- theta-tantalum nitride (space group P$\bar{6}$m2), B incorporated on the N sublattice (B$_{\mathrm{N}}$), 1/18 substitution: r²SCAN+SOC density of states within about 0.4 eV of the Fermi energy 0.274 states/eV per atom
- CoTi$_4$Zn$_3$ (space group P4/mmm), neutral Co vacancy (V$_{\mathrm{Co}}$), supercell of 32 atoms: DFT-PBEsol density of states within about 0.4 eV of the Fermi energy 0.948 states/eV per atom
- Ca$_2$Ir$_3$Si (space group R$\bar{3}$m), As incorporated on the Si sublattice (As$_{\mathrm{Si}}$), 1/4 substitution: HLE17 density of states within about 0.4 eV of the Fermi energy 0.467 states/eV per atom
- Ca4Cu3Al (space group Pmm2), Li substituting for Cu (site 1 of 3), 1 in 12: HISS density of states within about 0.4 eV of the Fermi energy 0.523 states/eV per atom
- HfSnS3Te (space group P3m1), Se substituting for S (site 2 of 3), 1 in 12: HSE06+D3(BJ) (remark: doubtful) density of states within about 0.4 eV of the Fermi energy 0.165 states/eV per atom
- Ni$_7$Sc (space group P$\bar{6}$m2), Fe incorporated on the Ni sublattice (Fe$_{\mathrm{Ni}}$) (site 3 of 3), 1/21 substitution: DFT-HSE06 density of states within about 0.4 eV of the Fermi energy 0.300 states/eV per atom, spin polarisation near the Fermi level -31.57 %, net μ$_{spin}$ per cell 14.86 μ_B, maximum atom-resolved spin moment 3.315 μ_B
- S$_7$TaTeW$_3$ (space group P1), neutral S vacancy (V$_{\mathrm{S}}$) (site 4 of 7), supercell of 24 atoms: rVV10 (remark: doubtful: it relaxed to a cell whose proportions differ from the given one's by over 8%) density of states within about 0.4 eV of the Fermi energy 0.212 states/eV per atom
- Ti2Rh (space group I4/mmm), Ca substituting for Rh, 11.1% Ca: DFT-HSE06 density of states within about 0.4 eV of the Fermi energy 0.466 states/eV per atom
- Ge$_2$Si$_5$Sn$_5$ (space group Pm): r²SCAN+SOC density of states within about 0.4 eV of the Fermi energy 0.088 states/eV per atom
- GaIn$_6$Mg$_5$ (space group Immm), Cd incorporated on the Mg sublattice (Cd$_{\mathrm{Mg}}$) (site 3 of 3), 20% Cd doping: vdW-DF-cx density of states within about 0.4 eV of the Fermi energy 0.390 states/eV per atom
- C$_2$NbTa (space group P$\bar{1}$): optB88-vdW density of states within about 0.4 eV of the Fermi energy 0.346 states/eV per atom
- AuMg$_3$Pt$_2$ (space group P4/mmm), neutral Pt vacancy (V$_{\mathrm{Pt}}$), supercell of 54 atoms: r²SCAN+SOC density of states within about 0.4 eV of the Fermi energy 0.258 states/eV per atom
- K$_2$O$_6$SnTa (space group Fm$\bar{3}$m), neutral K vacancy (V$_{\mathrm{K}}$), supercell of 30 atoms: DFT-PBEsol density of states within about 0.4 eV of the Fermi energy 0.591 states/eV per atom
- V3GaC (space group Cmcm), Si substituting for C, 1 in 6: DFT-HSE06 density of states within about 0.4 eV of the Fermi energy 0.401 states/eV per atom
- Ba2F5 (space group Ibam), Cl substituting for F (site 2 of 3), 10% Cl: mBEEF density of states within about 0.4 eV of the Fermi energy 0.358 states/eV per atom
- CaGePt$_2$Si (space group P4/nmm), neutral Pt on the Si site (Pt$_{\mathrm{Si}}$), supercell of 30 atoms: mTASK density of states within about 0.4 eV of the Fermi energy 0.401 states/eV per atom
- CGeSi$_6$ (space group Amm2), neutral Si vacancy (V$_{\mathrm{Si}}$) (next to 1 C), supercell of 64 atoms: r²SCAN+rVV10 density of states within about 0.4 eV of the Fermi energy 0.126 states/eV per atom
- AgPd$_2$Sr$_2$ (space group P4/mbm): optB88-vdW density of states within about 0.4 eV of the Fermi energy 0.452 states/eV per atom
- Se$_4$Ta$_7$Y (space group Amm2), pair in the middle configuration: HSE06+D3(BJ) density of states within about 0.4 eV of the Fermi energy 0.411 states/eV per atom
- C$_3$Mo$_8$P (space group P422): DFT-PBEsol density of states within about 0.4 eV of the Fermi energy 0.669 states/eV per atom
- Ti3MoNi2 (space group P4/mmm), neutral Ti vacancy (next to 8 Ni and 6 Ti), 24-atom cell: DFT-r2SCAN density of states within about 0.4 eV of the Fermi energy 0.911 states/eV per atom
- Sr3Pt7Zn2 (space group C2/m), In substituting for Zn, 1 in 6: AM05 density of states within about 0.4 eV of the Fermi energy 0.458 states/eV per atom
- CaYS2 (space group P63/mmc): DFT (LDA) density of states within about 0.4 eV of the Fermi energy 0.351 states/eV per atom
- CGe$_9$Si$_2$ (space group P3m1): DFT-HSE06 density of states within about 0.4 eV of the Fermi energy 0.055 states/eV per atom